NiAl [Pm-3m], randomly placed V atoms on Al sites, 2.8 per 100 lattice sites, or 6% of the Al sites, begun with parallel moments
functional: LDA on PBEsol geometries
average magnitude of the atomic magnetic moments: 0.00 μ_B
maximum absolute atomic magnetic moment: 0.55 μ_B

zinc blende SiGe [#216], Pd atom occupying a Si lattice site, an ordered alloy, charge -1, spin 1/2, about C1 symmetry, nucleus: Si with 4 Ge at 2.39 to 2.41 Å, 3.91 Å from the atom with the most spin
functional: HSE06
remark: not the lowest state that a search found; the ground state is unsure; sensitive to the k-mesh; rough, as it's sensitive to the k-mesh; the isotropic part lacks core polarization
isotropic ²⁹Si hyperfine parameter A_iso: -26.1 MHz
silicon-29 dipolar hyperfine coupling constant (A∥ − A_iso)/2: -3.24 MHz

indium gallium oxide (amorphous, 3 In per 1 Ga), O atom (bonded to 2 In and 1 Ga at 1.88 to 2.13 Å), pristine, quenched model 8
functional: r²SCAN with semicore states
remark: such values missed their lab check; a learned potential made the glass
¹⁷O quadrupole coupling C_Q (eQV_zz/h): 3.49 MHz

hydroxylated (101) face of α-cristobalite SiO2 with 4.9 OH nm⁻² present as single silanols, band of the O-H stretch of weakly hydrogen-bonded OH bonded to Si (the higher in wavenumber of 2 such; 2 modes per cell) at the reacting site before the step O-H* + Si(nPr)Cl3 → O-Si(nPr)Cl2* + HCl, 1.6 nm² supercell
functional: rev-vdW-DF2
mean internuclear distance r of the bonds taking part in the stretch: 0.976 Å